First-principles data

a-In-Ga-O (cation ratio In:Ga = 3:1), O atom (bonded to 1 In and 2 Ga at 1.84 to 2.17 Å), pristine, quenched model 7 | r2SCAN with semicore states (remark: such values missed their lab check; a learned potential made the glass) | ¹⁷O NMR quadrupolar coupling parameter C_Q 5.79 MHz
a-InGaZnO (In:Ga:Zn = 3:2:1), O atom (bonded to 1 In and 2 Ga; 2.71 Å from the defect) at an O vacancy with one H 2.3 Å away (charge -1; as H on metal; the missing O was bonded to 2 In and 2 Ga; the metals nearest to the vacant site are In at 1.8 Å, Ga at 2.2 Å, In at 2.4 Å, Ga at 2.4 Å and In at 2.8 Å) | LAK on r2SCAN geometries (remark: such values missed their lab check; a learned potential made the glass; metals trap two of the electrons, and in HSE06 such forms are almost never as stable as charge +1) | ¹⁷O NMR quadrupolar coupling parameter C_Q 5.00 MHz
amorphous In-Ga oxide (In:Ga = 2:1), O atom (bonded to 2 In and 2 Ga; 2.64 Å from the defect) at an O vacancy (charge +2; the missing O was bonded to 2 In and 2 Ga; nearest metals In at 2.1 Å, Ga at 2.2 Å, In at 2.2 Å, Ga at 2.5 Å and Ga at 3.7 Å) | LAK on r2SCAN geometries (remark: such values missed their lab check; a learned potential made the glass; the sign means little, as η is near 1) | ¹⁷O NMR quadrupolar coupling parameter C_Q -2.53 MHz
a-InGaZnO (In:Ga:Zn = 2:3:1), O atom (bonded to 1 In and 2 Ga; 2.84 Å from the defect) at interstitial H (charge +1; as a hydroxyl; nearest metals Ga at 2.3 Å, Ga at 2.6 Å, In at 2.6 Å, In at 3.0 Å and Ga at 3.0 Å) | LAK on r2SCAN geometries (remark: such values missed their lab check; a learned potential made the glass) | ¹⁷O NMR quadrupolar coupling parameter C_Q 4.90 MHz
a-Ga-Zn-O (cation ratio Ga:Zn = 1:1), O atom (bonded to 1 Ga and 3 Zn; 2.82 Å from the defect) at interstitial H (charge -1; as H on metal; nearest metals Zn at 1.6 Å, Zn at 2.0 Å, Zn at 3.2 Å, Ga at 3.2 Å and Zn at 3.5 Å) | r2SCAN meta-GGA (remark: such values missed their lab check; a learned potential made the glass; usually not the lowest form at this charge) | ¹⁷O NMR quadrupolar coupling parameter C_Q -3.94 MHz | electric field gradient asymmetry parameter 0.39
a-Ga-Zn-O (cation ratio Ga:Zn = 2:1), O atom (bonded to 2 Ga and 1 Zn at 1.82 to 2.02 Å), pristine, quenched model 3 | LAK on r2SCAN geometries (remark: such values missed their lab check; a learned potential made the glass) | ¹⁷O NMR quadrupolar coupling parameter C_Q 3.74 MHz
a-In-Ga-O (cation ratio In:Ga = 1:2), O atom (bonded to 1 In and 2 Ga; 3.43 Å from the defect) at interstitial H (charge +1; as a hydroxyl; nearest metals Ga at 2.4 Å, Ga at 2.5 Å, In at 3.0 Å, Ga at 3.2 Å and Ga at 3.3 Å) | LAK on r2SCAN geometries (remark: such values missed their lab check; a learned potential made the glass; includes a lasting rearrangement of the glass) | ¹⁷O NMR quadrupolar coupling parameter C_Q 3.65 MHz
a-In-Zn-O (cation ratio In:Zn = 1:5), O atom (bonded to 1 In and 2 Zn; 3.25 Å from the defect) at an O vacancy (charge +2; the missing O was bonded to 3 In and 1 Zn; nearest metals In at 2.3 Å, In at 2.4 Å, In at 2.7 Å, Zn at 2.8 Å and Zn at 3.2 Å) | LAK on r2SCAN geometries (remark: such values missed their lab check; a learned potential made the glass) | ¹⁷O NMR quadrupolar coupling parameter C_Q 4.27 MHz
amorphous In-Ga oxide (In:Ga = 1:1), O atom (bonded to 2 In and 1 Ga at 1.86 to 2.06 Å), defect-free, quenched sample 7 | r2SCAN with semicore states (remark: such values missed their lab check; a learned potential made the glass) | ¹⁷O NMR quadrupolar coupling parameter C_Q 5.41 MHz
a-Ga-Zn-O (cation ratio Ga:Zn = 5:1), O atom (bonded to 2 Ga and 1 Zn; 3.07 Å from the defect) at interstitial H (charge -1; as a hydroxyl; nearest metals Ga at 2.5 Å, Ga at 2.5 Å, Ga at 2.5 Å, Zn at 2.6 Å and Ga at 3.2 Å) | LAK on r2SCAN geometries (remark: such values missed their lab check; a learned potential made the glass; metals trap two of the electrons) | ¹⁷O NMR quadrupolar coupling parameter C_Q 5.17 MHz
low-density amorphous InGaZnO4 (5.53 g/cm³), O atom (bonded to 1 Ga and 2 Zn; 2.90 Å from the defect) at two interstitial H from a split H2 (charge 0; as one H on metal and a hydroxyl; the metals nearest to either H are Zn at 1.6 Å, Ga at 2.4 Å, Zn at 2.5 Å, Ga at 2.6 Å and Zn at 2.7 Å) | r2SCAN meta-GGA (remark: such values missed their lab check; a learned potential made the glass) | ¹⁷O NMR quadrupolar coupling parameter C_Q 3.63 MHz | electric field gradient asymmetry parameter 0.17
a-InGaZnO (In:Ga:Zn = 3:1:1), O atom (bonded to 1 In and 3 Zn; 3.70 Å from the defect) at interstitial H (charge +1; as a hydroxyl; nearest metals Zn at 2.4 Å, Zn at 2.4 Å, In at 2.7 Å, In at 2.9 Å and Ga at 3.0 Å) | r2SCAN meta-GGA (remark: such values missed their lab check; a learned potential made the glass) | ¹⁷O NMR quadrupolar coupling parameter C_Q -1.49 MHz | electric field gradient asymmetry parameter 0.80
amorphous In2O3, O atom (bonded to 4 In at 2.11 to 2.32 Å), defect-free, quenched sample 5 | LAK on r2SCAN geometries (remark: such values missed their lab check; a learned potential made the glass) | ¹⁷O NMR quadrupolar coupling parameter C_Q 2.77 MHz
Ga2O3 in the amorphous state, O atom (bonded to 3 Ga at 1.87 to 1.88 Å), pristine, quenched model 5 | LAK on r2SCAN geometries (remark: such values missed their lab check; a learned potential made the glass) | ¹⁷O NMR quadrupolar coupling parameter C_Q 4.55 MHz
a-InGaZnO (In:Ga:Zn = 1:4:1), O atom (bonded to 1 In and 2 Ga; 3.80 Å from the defect) at interstitial H (charge +1; as a hydroxyl; nearest metals Ga at 2.4 Å, Ga at 2.6 Å, In at 2.6 Å, Zn at 2.8 Å and In at 3.3 Å) | LAK on r2SCAN geometries (remark: such values missed their lab check; a learned potential made the glass; includes a lasting rearrangement of the glass) | ¹⁷O NMR quadrupolar coupling parameter C_Q 4.42 MHz
a-In-Zn-O (cation ratio In:Zn = 1:3), O atom (bonded to 3 In and 1 Zn; 3.85 Å from the defect) at interstitial H (charge +1; as a hydroxyl; nearest metals Zn at 2.4 Å, In at 2.5 Å, Zn at 2.5 Å, In at 2.6 Å and Zn at 3.0 Å) | LAK on r2SCAN geometries (remark: such values missed their lab check; a learned potential made the glass; the sign means little, as η is near 1) | ¹⁷O NMR quadrupolar coupling parameter C_Q 1.75 MHz
a-Ga-Zn-O (cation ratio Ga:Zn = 1:5), O atom (bonded to 2 Ga and 1 Zn; 2.99 Å from the defect) at an O vacancy holding two H (charge 0; as two H on metals; the missing O was bonded to 2 Ga and 1 Zn; nearest metals Ga at 1.8 Å, Zn at 2.0 Å, Ga at 2.8 Å, Zn at 3.2 Å and Zn at 3.3 Å) | HSE06 on r2SCAN geometries (remark: such values missed their lab check; a learned potential made the glass; includes a lasting rearrangement of the glass) | ¹⁷O NMR quadrupolar coupling parameter C_Q 5.90 MHz
a-In-Zn-O (cation ratio In:Zn = 2:1), O atom (bonded to 3 In and 2 Zn; to 3 In and 1 Zn without the defect; 2.77 Å from the defect) at an O vacancy holding two H (charge +2; as one H on metal and a hydroxyl; the missing O was bonded to 2 In and 2 Zn; nearest metals Zn at 2.2 Å, In at 2.2 Å, Zn at 2.3 Å, In at 2.6 Å and In at 2.9 Å) | HSE06 on r2SCAN geometries (remark: such values missed their lab check; a learned potential made the glass; includes a lasting rearrangement of the glass) | ¹⁷O NMR quadrupolar coupling parameter C_Q -1.37 MHz
a-In-Zn-O (cation ratio In:Zn = 1:2), O atom (bonded to 2 In and 2 Zn at 2.00 to 2.22 Å) (the lower in coupling of 2 such), pristine, quenched model 7 | r2SCAN with semicore states (remark: such values missed their lab check; a learned potential made the glass) | ¹⁷O NMR quadrupolar coupling parameter C_Q -2.78 MHz
a-InGaZnO (In:Ga:Zn = 4:1:1), O atom (bonded to 3 In and 1 Zn at 2.02 to 2.39 Å), pristine, quenched model 6 | LAK on r2SCAN geometries (remark: such values missed their lab check; a learned potential made the glass) | ¹⁷O NMR quadrupolar coupling parameter C_Q -3.11 MHz
a-InGaZnO (In:Ga:Zn = 1:3:6), O atom (bonded to 2 In and 2 Zn at 1.90 to 2.33 Å), pristine, quenched model 8 | r2SCAN with semicore states (remark: such values missed their lab check; a learned potential made the glass) | ¹⁷O NMR quadrupolar coupling parameter C_Q -2.87 MHz
a-InGaZnO (In:Ga:Zn = 2:1:3), O atom (bonded to 2 In and 2 Zn; 2.65 Å from the defect) at an O vacancy (charge +2; the missing O was bonded to 2 Ga and 2 Zn; nearest metals Ga at 2.1 Å, Zn at 2.2 Å, Zn at 2.4 Å, Ga at 2.4 Å and Zn at 3.2 Å) | HSE06 on r2SCAN geometries (remark: such values missed their lab check; a learned potential made the glass) | ¹⁷O NMR quadrupolar coupling parameter C_Q 1.36 MHz
a-In-Zn-O (cation ratio In:Zn = 1:1), O atom (bonded to 1 In and 3 Zn; 3.12 Å from the defect) at an O vacancy holding one H (charge +1; as H on metal; the missing O was bonded to 1 In and 2 Zn; nearest metals Zn at 1.8 Å, Zn at 1.9 Å, In at 2.4 Å, In at 3.4 Å and Zn at 3.5 Å) | HSE06 on r2SCAN geometries (remark: such values missed their lab check; a learned potential made the glass) | ¹⁷O NMR quadrupolar coupling parameter C_Q -2.47 MHz
a-In-Ga-O (cation ratio In:Ga = 1:5), O atom (bonded to 1 In and 2 Ga; 3.97 Å from the defect) at interstitial H (charge +1; as a hydroxyl; nearest metals Ga at 2.4 Å, Ga at 2.5 Å, In at 2.5 Å, Ga at 2.7 Å and Ga at 3.3 Å) | LAK on r2SCAN geometries (remark: such values missed their lab check; a learned potential made the glass) | ¹⁷O NMR quadrupolar coupling parameter C_Q 5.63 MHz